1. RbLa2CuTeSe3 in No. 63, element: Rb: PBEsol, harmonic one-dimensional root mean square displacement of rubidium atoms at 298 K (PBEsol) 0.155 Å